Computed values

| formula | space group | theory | mixing enthalpy with respect to P312 KFeAlH6 and P312 KFeGaH6 [meV atom⁻¹] |
|---|---|---|---|
| K2Fe2AlGaH12 | C2 | PBEsol | -0.265 |